Calculated properties

A platinum interstitial (Pt_i) in β-N4Si3 (spin-polarized, total moment 1 μB at charge state +1 and 0 μB at charge state 0) was studied in HISS (remark: this method missed its lab check), where its (+1/0) thermodynamic transition level above the valence band edge equals 2.54 eV and its (+1/0) thermodynamic transition level below the conduction band edge equals 4.09 eV. A substitutional selenium impurity at the oxygen site (SeO) in monoclinic HfO2 [P2_1/c] (O sublattice position coordinated by 4 Hf atoms, mean separation 2.20 Å, total spin magnetization 0 μB (charge state +6), 1 μB (charge state +5), metastable state of the +6 defect) was studied in HISS (remark: it has rearranged away from the named sites; one charge is never the lowest (negative U); an unsure charge correction; this method missed its lab check), where its (+6/+5) thermodynamic transition level above the valence band edge equals 1.10 eV and its (+6/+5) thermodynamic transition level below the conduction band edge equals 5.48 eV. Within DD-r2SCAN, a substitutional calcium impurity at the gallium site (CaGa) in wurtzite GaN [P6_3mc] (ground-state structure at each charge state q) (remark: not checked against measurements) is found to have a (0/-1) thermodynamic transition level above the valence band edge of 0.80 eV, a dε(0/-1)/dP, referenced to the VBM of -1 meV/GPa and a pressure coefficient of E_C − ε(0/-1) of 39 meV/GPa. When GaN (P63mc) is measured, the defect level above the valence band is 169 meV (for Ca, acceptor, ion-implanted, approximate). Interstitial Mo in Si2ON2 [Cmc21] was studied in r2SCAN with HSE06 band edges (remark: a lower state may be missing; less sure for a partly filled d or f shell; an unsure finite-size correction; a charge may not be stable; the host's gap may be too narrow), where its (-2/-3) thermodynamic transition level above the valence band edge equals 5.58 eV and its (-2/-3) thermodynamic transition level below the conduction band edge equals 1.04 eV. Within G₀W₀@r2SCAN + r2SCAN relaxation energies, a tungsten interstitial (W_i) in rhombohedral FOY (remark: a lower state may be missing; spin-orbit coupling matters here, and is left out; less sure for a partly filled d or f shell; an unsure finite-size correction; the host's gap may be too narrow; not converged with the cell's size; not checked against measurements) is found to have a (+3/+2) thermodynamic transition level above the valence band edge of 2.99 eV. The fluorine-vacancy pair (F_i–Va_Si) in c-Si (ground-state structure at each charge state q) was studied in HSE06, where its (+1/0) thermodynamic transition level above the valence band edge equals 0.36 eV, its dε(+1/0)/dP, referenced to the VBM equals -30 meV/GPa and its pressure coefficient of E_C − ε(+1/0) equals 13 meV/GPa. Within dielectric-dependent range-separated hybrid r2SCAN, P on S's site beside a vacancy of S in the same plane in free-standing monolayer 2H-WS2 (remark: a charge is only barely stable; such values missed their lab check) is found to have a (+1/0) thermodynamic transition level above the valence band edge of 0.07 eV, a (+1/0) thermodynamic transition level below the conduction band edge of 2.85 eV and a (+1/0) charge transition level relative to the vacuum level of -6.36 eV. Within G₀W₀@r2SCAN + r2SCAN+rVV10 relaxation energies, Cu on B's site in h-BN [P63/mmc] (remark: less sure for a partly filled d or f shell; the host's gap may be too narrow; not converged with the cell's size; not checked against measurements) is found to have a (-1/-2) thermodynamic transition level above the valence band edge of 4.82 eV. A vacancy of C next to a vacancy of Si in 4H-SiC [P63mc] (on the hexagonal site of Si and the quasi-cubic site of C, net spin 1 μB at charge +1 and 2 μB at charge 0) was studied in r2SCAN (remark: the spin is unsure; may be a broken-symmetry spin state; this method missed its lab check), where its (+1/0) thermodynamic transition level above the valence band edge equals 0.63 eV and its (+1/0) thermodynamic transition level below the conduction band edge equals 1.98 eV. An oxygen interstitial (O_i) in CaF2 [Fm-3m] was studied in r2SCAN with HSE06 band edges (remark: a lower state may be missing; the carriers may be the host's own; a charge may not be stable; the host's gap may be too narrow), where its (+2/+1) thermodynamic transition level above the valence band edge equals 0.47 eV, its (+2/+1) thermodynamic transition level below the conduction band edge equals 8.98 eV, its (+1/0) thermodynamic transition level above the valence band edge equals 1.52 eV and its (+1/0) thermodynamic transition level below the conduction band edge equals 7.92 eV. Cl adatom on freestanding monolayer 1T-ZrSe2 was studied in r2SCAN+rVV10 (remark: a shallow level, mostly set by the cell's size; depends on the cell's size; one charge is never the lowest in HSE06 (negative U); such values missed their lab check), where its (0/-1) thermodynamic transition level above the valence band edge equals 0.16 eV, its (0/-1) thermodynamic transition level below the conduction band edge equals 0.68 eV and its (0/-1) charge transition level relative to the vacuum level equals -5.83 eV. Within r2SCAN+rVV10+SOC, germanium atom replacing tin in a free-standing 1T-SnS2 monolayer (remark: depends on the cell's size; such values missed their lab check) is found to have a (0/-1) thermodynamic transition level above the valence band edge of 2.16 eV, a (0/-1) thermodynamic transition level below the conduction band edge of -0.20 eV and a (0/-1) charge transition level relative to the vacuum level of -4.96 eV. Within G₀W₀@r2SCAN + r2SCAN relaxation energies, interstitial N in ceria (CeO2) [Fm-3m] (remark: a lower state may be missing; r2SCAN misplaces the host's 4f levels; the host's gap may be too narrow; not converged with the cell's size; not checked against measurements) is found to have a (+3/+2) thermodynamic transition level above the valence band edge of 0.95 eV and a (+2/+1) thermodynamic transition level above the valence band edge of 1.55 eV. Ge on Sr's site in cubic SrTiO3 [Pm-3m] was studied in HSE06 (remark: the host's gap is unsure), where its (+2/0) thermodynamic transition level above the valence band edge equals 2.13 eV and its (+2/0) thermodynamic transition level below the conduction band edge equals 1.20 eV. Within r2SCAN+rVV10 with HSE06 band edges + a hydrogenic model with r2SCAN's band mass, a substitutional silicon impurity at the indium site (SiIn) in AlAs4In3 [P-43m] (atomically ordered alloy) (remark: spin-orbit coupling matters here, and is left out; this method missed its lab check) is found to have a (+1/0) thermodynamic transition level above the valence band edge of 1.03 eV and a (+1/0) thermodynamic transition level below the conduction band edge of 0.00 eV. The hydrogen-lithium pair (H_i–Li_Al) in wurtzite AlN (ground-state structure at each charge state q) was studied in r2SCAN (remark: the spin is unsure; not checked against measurements), where its (+1/0) thermodynamic transition level above the valence band edge equals 0.09 eV, its dε(+1/0)/dP, referenced to the VBM equals -5 meV/GPa and its pressure coefficient of E_C − ε(+1/0) equals 47 meV/GPa.